An In atom (neighbours O at 2.10, 2.15, 2.26 and 2.49 Å; H at 2.44 Å; nearest metal Zn at 2.72 Å; 2.27 Å from the defect) with the most spin in its sphere at an O vacancy holding one H (charge 0; as H on metal; the missing O was bonded to 1 In, 1 Ga and 1 Zn; nearest metals Ga at 1.7 Å, Zn at 2.2 Å, In at 2.3 Å, Ga at 2.8 Å and Ga at 3.3 Å) in amorphous InGaZnO4 of low density (5.53 g/cm³) was studied in HSE06 on r2SCAN geometries (remark: not checked against measurements; a learned potential made the glass; it may ionize in a larger cell; this method's Ga and In couplings were 30 to 70% too small in two measured radicals; the isotropic part lacks core polarization; this form is never the stable one in HSE06), where its isotropic ¹¹⁵In hyperfine coupling equals 7664 MHz, its principal ¹¹⁵In hyperfine value (smallest in size) equals 7604 MHz, its principal ¹¹⁵In hyperfine value (middle in size) equals 7608 MHz and its principal ¹¹⁵In hyperfine value (largest in size) equals 7780 MHz.
An In atom (neighbours O at 2.07, 2.13, 2.16, 2.17 and 2.22 Å; nearest metal Ga at 2.97 Å; 5.39 Å from the defect) at an O vacancy with one H 3.9 Å away (charge 0; as H on metal; the missing O was bonded to 2 Ga and 1 Zn; the metals nearest to the vacant site are Zn at 1.4 Å, Ga at 1.9 Å, Ga at 2.3 Å, Zn at 3.1 Å and Zn at 3.7 Å) in a-In–Ga–Zn–O with cation ratio In:Ga:Zn = 1:3:2 was studied in HSE06 on r2SCAN geometries (remark: not checked against measurements; a learned potential made the glass; this method's Ga and In couplings were 30 to 70% too small in two measured radicals; the isotropic part lacks core polarization; this form is never the stable one in HSE06), where its isotropic ¹¹⁵In hyperfine coupling equals 35.7 MHz, its principal ¹¹⁵In hyperfine value (smallest in size) equals 33.4 MHz, its principal ¹¹⁵In hyperfine value (middle in size) equals 33.5 MHz and its principal ¹¹⁵In hyperfine value (largest in size) equals 40.3 MHz.
An In atom (neighbours O at 2.09, 2.10, 2.15, 2.16, 2.26 and 2.39 Å; nearest metal In at 3.06 Å; 4.87 Å from the defect) at an O vacancy with one H 2.4 Å away (charge 0; as H on metal; the missing O was bonded to 2 In and 1 Ga; the metals nearest to the vacant site are Ga at 1.7 Å, In at 2.0 Å, In at 2.6 Å, In at 3.1 Å and Ga at 3.5 Å) in indium gallium oxide (amorphous, 1 In per 2 Ga) was studied in r²SCAN (remark: not checked against measurements; a learned potential made the glass; this method's Ga and In couplings were 30 to 70% too small in two measured radicals; the isotropic part lacks core polarization; this form is never the stable one in HSE06), where its isotropic ¹¹⁵In hyperfine coupling equals 142 MHz, its principal ¹¹⁵In hyperfine value (smallest in size) equals 139 MHz, its principal ¹¹⁵In hyperfine value (middle in size) equals 139 MHz and its principal ¹¹⁵In hyperfine value (largest in size) equals 147 MHz.
Within LAK on r2SCAN geometries, an In atom (neighbours O at 2.01, 2.07, 2.11 and 2.44 Å; H at 1.82 Å; nearest metal Zn at 2.97 Å; 1.82 Å from the defect) at an O vacancy holding one H (charge 0; as H on metal; the missing O was bonded to 3 In; nearest metals In at 2.1 Å, In at 2.2 Å, In at 2.8 Å, In at 2.9 Å and In at 3.5 Å) in indium zinc oxide (amorphous, 2 In per 1 Zn) (remark: not checked against measurements; a learned potential made the glass; the structure isn't a minimum in HSE06; the isotropic part lacks core polarization; this form is never the stable one in HSE06) is found to have an isotropic ¹¹⁵In hyperfine coupling of 66.4 MHz, a principal ¹¹⁵In hyperfine value (smallest in size) of 61.6 MHz, a principal ¹¹⁵In hyperfine value (middle in size) of 62.3 MHz and a principal ¹¹⁵In hyperfine value (largest in size) of 75.2 MHz.
Within HSE06 on r2SCAN geometries, an In atom (neighbours O at 2.04, 2.10, 2.10 and 2.32 Å; nearest metal In at 3.16 Å; 1.62 Å from the defect) at an O vacancy with one H 3.3 Å away (charge 0; as H on metal; the missing O was bonded to 3 In; the metals nearest to the vacant site are In at 1.6 Å, In at 2.1 Å, In at 2.4 Å, In at 3.1 Å and In at 3.8 Å) in amorphous form of In$_{2}$O$_{3}$ (remark: not checked against measurements; a learned potential made the glass; this method's Ga and In couplings were 30 to 70% too small in two measured radicals; the isotropic part lacks core polarization; this form is never the stable one in HSE06) is found to have an isotropic ¹¹⁵In hyperfine coupling of 1355 MHz, a principal ¹¹⁵In hyperfine value (smallest in size) of 1301 MHz, a principal ¹¹⁵In hyperfine value (middle in size) of 1306 MHz and a principal ¹¹⁵In hyperfine value (largest in size) of 1458 MHz.
Within r²SCAN, an In atom (neighbours O at 2.07, 2.11, 2.12, 2.14 and 2.53 Å; nearest metal Ga at 3.05 Å; 4.14 Å from the defect) at an O vacancy with one H 2.1 Å away (charge 0; as H on metal; the missing O was bonded to 1 In, 1 Ga and 2 Zn; the metals nearest to the vacant site are Zn at 1.6 Å, Zn at 1.9 Å, In at 2.2 Å, Ga at 3.0 Å and Ga at 3.5 Å) in a-In–Ga–Zn–O with cation ratio In:Ga:Zn = 1:1:2 (remark: not checked against measurements; a learned potential made the glass; it may ionize in a larger cell; this method's Ga and In couplings were 30 to 70% too small in two measured radicals; the isotropic part lacks core polarization; this form is never the stable one in HSE06) is found to have an isotropic ¹¹⁵In hyperfine coupling of 105 MHz, a principal ¹¹⁵In hyperfine value (smallest in size) of 103 MHz, a principal ¹¹⁵In hyperfine value (middle in size) of 103 MHz and a principal ¹¹⁵In hyperfine value (largest in size) of 108 MHz.
Within LAK on r2SCAN geometries, an In atom (neighbours O at 2.07, 2.09 and 2.12 Å; nearest metal Ga at 3.09 Å; 2.63 Å from the defect) with the most spin in its sphere at an O vacancy holding one H (charge 0; as H on metal; the missing O was bonded to 1 In and 2 Ga; nearest metals Ga at 1.8 Å, Ga at 2.0 Å, In at 2.5 Å, In at 2.6 Å and Ga at 3.5 Å) in a-In–Ga–Zn–O with cation ratio In:Ga:Zn = 2:3:1 (remark: not checked against measurements; a learned potential made the glass; it may ionize in a larger cell; the isotropic part lacks core polarization; this form is never the stable one in HSE06) is found to have an isotropic ¹¹⁵In hyperfine coupling of 5535 MHz, a principal ¹¹⁵In hyperfine value (smallest in size) of 5469 MHz, a principal ¹¹⁵In hyperfine value (middle in size) of 5470 MHz and a principal ¹¹⁵In hyperfine value (largest in size) of 5665 MHz.
Within HSE06 on r2SCAN geometries, the metal with the most spin at an O vacancy holding one H (charge 0; with one electron trapped on metals) in amorphous In-Ga oxide (In:Ga = 2:1) (remark: not checked against measurements; a learned potential made the glass; this method's Ga and In couplings were 30 to 70% too small in two measured radicals; the isotropic part lacks core polarization; such forms are almost never the stable ones; most sites may ionize in a larger cell; some sites aren't minima in HSE06; some sites have a separate and much higher structure than the next lower charge's) is found to have an isotropic ¹¹⁵In hyperfine coupling (mean over 5 sites where that is In) of 4382 MHz, an isotropic ¹¹⁵In hyperfine coupling (lowest of 5 sites where that is In) of 3270 MHz, an isotropic ¹¹⁵In hyperfine coupling (highest of 5 sites where that is In) of 5544 MHz and a scatter (1σ) of the isotropic ¹¹⁵In hyperfine coupling (over 5 sites where that is In) of 1032 MHz.
An In atom (neighbours O at 2.05, 2.06, 2.11, 2.14 and 2.60 Å; nearest metal Ga at 3.09 Å; 2.29 Å from the defect) at an O vacancy with one H 2.9 Å away (charge 0; as H on metal; the missing O was bonded to 2 In, 1 Ga and 1 Zn; the metals nearest to the vacant site are Ga at 1.6 Å, In at 2.2 Å, In at 2.3 Å, Zn at 2.4 Å and Ga at 3.2 Å) in a-In–Ga–Zn–O with cation ratio In:Ga:Zn = 3:1:1 was studied in LAK on r2SCAN geometries (remark: not checked against measurements; a learned potential made the glass; the structure isn't a minimum in HSE06; it may ionize in a larger cell; the isotropic part lacks core polarization; this form is never the stable one in HSE06), where its isotropic ¹¹⁵In hyperfine coupling equals 25.8 MHz, its principal ¹¹⁵In hyperfine value (smallest in size) equals 19.7 MHz, its principal ¹¹⁵In hyperfine value (middle in size) equals 21.8 MHz and its principal ¹¹⁵In hyperfine value (largest in size) equals 36.0 MHz.